Calculated properties

Compound  Symmetry  Case  Functional  Remark  Vacancy–solute binding energy, positive for attraction [eV]
hexagonal TaN  P6̄m2  Sb diffusing by the vacancy mechanism, N-site substitutional–vacancy pair, vacancy also on the N site  PBEsol on r2SCAN geometries  not checked against measurements; a structure wasn't relaxed in its final electronic state  0.46
HfC  Fm-3m  Mn migration by the vacancy mechanism, on Hf's site, paired with a vacancy of Hf  r²SCAN  not checked against measurements  0.98